We ran r2SCAN+rVV10 on Bi2MgO4 (P21/c) and found that its mean surface energy of the equilibrium shape is 0.72 J/m², its share of the equilibrium shape on its main form of face is 57 %, its flatness of the equilibrium shape is 1.01, its elongation of the equilibrium shape is 1.53, its sphericity of the equilibrium shape is 0.88 and its formation energy of a 5 nm particle is -1.714 eV per atom.
When Hf5O9S (P21/c) (face: (5 1 1)) is calculated with r²SCAN, the mean surface energy of the equilibrium shape is 0.93 J/m², the share of the equilibrium shape on its main form of face is 53 %, the flatness of the equilibrium shape is 2.9, the elongation of the equilibrium shape is 1.12, the sphericity of the equilibrium shape is 0.74 and the formation energy of a 5 nm particle is -3.459 eV per atom.
We ran r2SCAN+rVV10 on K2SrAl4Si4 (I4/mmm) and found that its mean surface energy of the equilibrium shape is 0.36 J/m², its share of the equilibrium shape on its main form of face is 64 %, its flatness of the equilibrium shape is 3.89, its elongation of the equilibrium shape is 1, its sphericity of the equilibrium shape is 0.69 and its formation energy of a 5 nm particle is -0.128 eV per atom.
When Ti7N9 (P4/mmm) is calculated with r²SCAN, the mean surface energy of the equilibrium shape is 0.88 J/m², the share of the equilibrium shape on its main form of face is 54 %, the flatness of the equilibrium shape is 2.44, the elongation of the equilibrium shape is 1, the sphericity of the equilibrium shape is 0.75 and the formation energy of a 5 nm particle is -1.563 eV per atom.
When 9R-Si is calculated with r²SCAN, the mean surface energy of the equilibrium shape is 1.58 J/m², the share of the equilibrium shape on its main form of face is 15 %, the flatness of the equilibrium shape is 1, the elongation of the equilibrium shape is 1.2, the sphericity of the equilibrium shape is 0.97 and the formation energy of a 5 nm particle is 0.252 eV per atom. In the lab, Si (Fd-3m) shows a surface energy of 1.23 J/m² ({111} implied).
When CsIn2Te4 (C2/m) is calculated with r2SCAN+rVV10, the mean surface energy of the equilibrium shape is 0.24 J/m², the share of the equilibrium shape on its main form of face is 33 %, the flatness of the equilibrium shape is 1.21, the elongation of the equilibrium shape is 1.59, the sphericity of the equilibrium shape is 0.87 and the formation energy of a 5 nm particle is -0.547 eV per atom.
When HfMo6S14Br6Cl6 (R-3m) is calculated with r2SCAN+D4, the mean surface energy of the equilibrium shape is 0.20 J/m², the share of the equilibrium shape on its main form of face is 50 %, the flatness of the equilibrium shape is 1.78, the elongation of the equilibrium shape is 1 and the formation energy of a 5 nm particle is -0.919 eV per atom.
We ran r²SCAN on LiRu9 (P-3m1) and found that its mean surface energy of the equilibrium shape is 1.38 J/m², its share of the equilibrium shape on its main form of face is 67 %, its flatness of the equilibrium shape is 3.81, its elongation of the equilibrium shape is 1, its sphericity of the equilibrium shape is 0.67 and its formation energy of a 5 nm particle is 0.245 eV per atom.
When Zr7N9 (Immm) is calculated with r²SCAN, the mean surface energy of the equilibrium shape is 1.31 J/m², the share of the equilibrium shape on its main form of face is 54 %, the flatness of the equilibrium shape is 1.11, the elongation of the equilibrium shape is 1, the sphericity of the equilibrium shape is 0.88 and the formation energy of a 5 nm particle is -1.587 eV per atom.
We ran r2SCAN+rVV10 on KNi3In4 (R-3m) and found that its mean surface energy of the equilibrium shape is 0.40 J/m², its share of the equilibrium shape on its main form of face is 75 %, its flatness of the equilibrium shape is 5.63, its elongation of the equilibrium shape is 1, its sphericity of the equilibrium shape is 0.58 and its formation energy of a 5 nm particle is -0.101 eV per atom.
We ran r2SCAN+rVV10 on K2Ir8BeAl5Ge2 (I4/mmm) and found that its mean surface energy of the equilibrium shape is 0.42 J/m², its share of the equilibrium shape on its main form of face is 85 %, its flatness of the equilibrium shape is 10.73, its elongation of the equilibrium shape is 1 and its sphericity of the equilibrium shape is 0.42.
When Rb2RuBr6 (Fm-3m) is calculated with r2SCAN+rVV10, the mean surface energy of the equilibrium shape is 0.17 J/m², the flatness of the equilibrium shape is 1, the elongation of the equilibrium shape is 1 and the formation energy of a 5 nm particle is -1.121 eV per atom.
When RuSi (Pnma) is calculated with r2SCAN+rVV10, the mean surface energy of the equilibrium shape is 2.53 J/m², the share of the equilibrium shape on its main form of face is 27 %, the flatness of the equilibrium shape is 1.04, the elongation of the equilibrium shape is 1.07, the sphericity of the equilibrium shape is 0.95 and the formation energy of a 5 nm particle is -0.313 eV per atom.
When CsGd2AlTa2O10 (P21/c) is calculated with r2SCAN+rVV10, the mean surface energy of the equilibrium shape is 0.81 J/m², the share of the equilibrium shape on its main form of face is 63 %, the flatness of the equilibrium shape is 3.03, the elongation of the equilibrium shape is 1.03, the sphericity of the equilibrium shape is 0.72 and the formation energy of a 5 nm particle is -3.259 eV per atom.
When TiO2 (Pbcn) is calculated with r²SCAN, the mean surface energy of the equilibrium shape is 0.83 J/m², the share of the equilibrium shape on its main form of face is 49 %, the flatness of the equilibrium shape is 1.2, the elongation of the equilibrium shape is 1.18, the sphericity of the equilibrium shape is 0.92 and the formation energy of a 5 nm particle is -3.204 eV per atom. Experiment gives TiO2 (rutile, P42/mnm) a mean surface energy of 2.2 J/m² (calorimetry).
We ran r²SCAN on Rb2NaNbF6 (I4/mmm) and found that its mean surface energy of the equilibrium shape is 0.44 J/m², its flatness of the equilibrium shape is 1.05, its elongation of the equilibrium shape is 1, its sphericity of the equilibrium shape is 0.96 and its formation energy of a 5 nm particle is -3.024 eV per atom.
When BaSrSc6Ti2Os6Sb2 (P4mm) is calculated with r²SCAN, the mean surface energy of the equilibrium shape is 0.61 J/m², the share of the equilibrium shape on its main form of face is 76 %, the flatness of the equilibrium shape is 5.85, the elongation of the equilibrium shape is 1, the sphericity of the equilibrium shape is 0.58 and the formation energy of a 5 nm particle is -0.555 eV per atom.
When Mn6In2C3 (P42/m) is calculated with r²SCAN, the mean surface energy of the equilibrium shape is 1.22 J/m², the share of the equilibrium shape on its main form of face is 44 %, the flatness of the equilibrium shape is 1, the elongation of the equilibrium shape is 1.31, the sphericity of the equilibrium shape is 0.91 and the formation energy of a 5 nm particle is 0.100 eV per atom.
We ran r²SCAN on Li2TiSiO5 (P4/nmm) and found that its mean surface energy of the equilibrium shape is 0.94 J/m², its share of the equilibrium shape on its main form of face is 61 %, its flatness of the equilibrium shape is 2.2, its elongation of the equilibrium shape is 1, its sphericity of the equilibrium shape is 0.84 and its formation energy of a 5 nm particle is -2.863 eV per atom.
When NiCr2Te3 (R-3c) is calculated with r²SCAN (remark: with most of the surface rearranged), the mean surface energy of the equilibrium shape is 0.30 J/m², the flatness of the equilibrium shape is 1.22, the elongation of the equilibrium shape is 1 and the formation energy of a 5 nm particle is -0.205 eV per atom.
When Ni4Zn3Pb (P4/nmm) is calculated with r²SCAN, the mean surface energy of the equilibrium shape is 0.53 J/m², the share of the equilibrium shape on its main form of face is 75 %, the flatness of the equilibrium shape is 5.72, the elongation of the equilibrium shape is 1, the sphericity of the equilibrium shape is 0.59 and the formation energy of a 5 nm particle is -0.019 eV per atom.
We ran r2SCAN+D4 on Bi2SeS2 (Pnma) and found that its mean surface energy of the equilibrium shape is 0.35 J/m², its share of the equilibrium shape on its main form of face is 38 %, its flatness of the equilibrium shape is 1.39, its elongation of the equilibrium shape is 1.29, its sphericity of the equilibrium shape is 0.86 and its formation energy of a 5 nm particle is -0.357 eV per atom.
We ran r2SCAN+rVV10 on CsTi3SnBi3 (R-3m) and found that its mean surface energy of the equilibrium shape is 0.35 J/m², its share of the equilibrium shape on its main form of face is 71 %, its flatness of the equilibrium shape is 4.56, its elongation of the equilibrium shape is 1, its sphericity of the equilibrium shape is 0.62 and its formation energy of a 5 nm particle is -0.292 eV per atom.
We ran r²SCAN on ThW2 (Fd-3m) and found that its mean surface energy of the equilibrium shape is 2.20 J/m², its flatness of the equilibrium shape is 1, its elongation of the equilibrium shape is 1, its sphericity of the equilibrium shape is 0.98 and its formation energy of a 5 nm particle is 0.586 eV per atom.